DFT results

Task: estimate the ωB97M-V//r2SCAN+rVV10 result for the reaction LaCl* + 2 F* → La vacancy + LaF2Cl(g) at a top La atom (originally bonded to 9 F) on LaF3(0001) (1.33 nm² cell) (remark: not checked against measurements).
Answer: energy cost of releasing the etch product from the surface into the gas phase 6.71 eV

Q: What does ωB97M-V//ωB97X-D3(BJ) give for gaseous CuO (name: copper monoxide) (remark: not checked against measurements)?
A: The IP_vert is 9.28 eV.

Task: estimate the r2SCAN+rVV10 with PBEsol's Born charges and ε∞ result for (K, Ta) co-doped Ruddlesden-Popper Sr3Ti2O7 (2 K on Sr sites and 2 Ta on Ti sites per 2 formula units) (lowest arrangement found, stress-free, space group C2, the ideal Ruddlesden-Popper cell's axes a ≤ b, single domain at 0 K and fixed strain) (remark: this method missed its lab check).
Answer: large-signal permittivity along a over ±1 MV/cm 75.1, P_ind along a at 1 MV/cm 6.56 μC/cm2 and energy stored per unit volume at 1 MV/cm in the a direction 3.13 J/cm³

Q: What does ωB97M-V//r2SCAN+rVV10 give for the reaction O-[C3H9Si]* + Hf(MeCp)2Me2 → O-Hf(MeCp)2Me* + [C3H9Si]Me (Hf(MeCp)2Me2 = dimethylbis(methylcyclopentadienyl)hafnium) at a full inhibitor layer of (dimethylamino)trimethylsilane (bound by SiMe3(NMe2) + H* → SiC3H9* + C2H7N; 2.8 per nm²) on amorphous SiO2 film surface with an areal OH density of 4.1/nm² (1.45 nm² cell) (remark: not checked against measurements; one patch of a glass that a learned potential made; the slab has a lower form)?
A: The ΔEr for forming the adsorbed products from the non-interacting reactants is -0.46 eV and the ΔE, separated reactants → separated products is -0.84 eV.

Task: estimate the rev-vdW-DF2 result for I in place of one Si atom 0.3 Å below the Ni/Si-terminated NiSi(111) surface (axes b < a < c, I relaxes off the site) (remark: this method missed its lab check on pure metals).
Answer: substitution energy of I for Si (I referenced to gas-phase HI minus ½ H2, Si to solid Si) -0.63 eV and ΔE_seg (this site minus the equivalent site at 4.9 Å depth) -3.90 eV

Task: estimate the ωB97M-V//PBE0-D3(BJ) result for gaseous PBr2.
Answer: ground-state spin multiplicity (2S+1) 2

Q: What does r2SCAN+rVV10 give for a surface Ir atom (bonded to H, O and 9 Ir, and to B of the adsorbate; 1.0 Å below the adsorbate-free surface's top heavy atom; one of 2 alike) beside intact adsorbed BH3 on Ir(111), with a quarter layer of O in fcc hollows (2×2) (coverage 0.98 per nm²) (remark: at best metastable, as a reacted form is lower)?
A: The Ir-H bond distance is 1.68 angstrom, the Ir-O bond distance is 2.06 angstrom, the Ir-Ir bond length (min) is 2.64 angstrom, the longest Ir–Ir bond length is 2.87 angstrom and the d(Ir–B_ads) is 2.24 angstrom.

Q: What does HSE06 + one-dimensional multiphonon theory give for interstitial Au in β-Si3N4 [P63/m] (net spin 0 μB at charge +1 and 1 μB at charge 0) (remark: other routes probably dominate; such values missed their lab check badly, and real capture can be far faster)?
A: The direct multiphonon-emission cross section for valence-band hole capture at 150 K, q = 0 is 2.1e-24 cm², the direct multiphonon-emission cross section for valence-band hole capture at 450 K, q = 0 is 1.7e-23 cm², the Cp (300 K, direct multiphonon capture, defect charge q = 0 before capture) is 4.8e-17 cm³/s and the Ea of the hole-capture cross-section σp(T) around 300 K (initial charge state q = 0) is 0.06 eV.